Simulation summary

LuAlO3 in R32 was studied in DFT-PBE, where its conduction-band effective mass equals 0.39 m0. LaYGa2O6 in P4/mmm was studied in DFT-PBE, where its conduction-band effective mass equals 0.56 m0. carobbiite (KF) (under 8 GPa) was studied in MS2, where its conduction-band effective mass equals 0.53 m0. Within DFT-PBEsol, ordered W0.75Mo0.25Se2 in P-6m2 is found to have a conduction-band effective mass of 0.47 m0.